First-principles data

Calculations on monoclinic HfTl2Br6 (#12) with DFT-r2SCAN yield a CBM effective mass of 1.47 mₑ.
With DFT-PBEsol, we obtain for trigonal PdNiBa2O6 (#156) a CBM effective mass of 2.95 mₑ.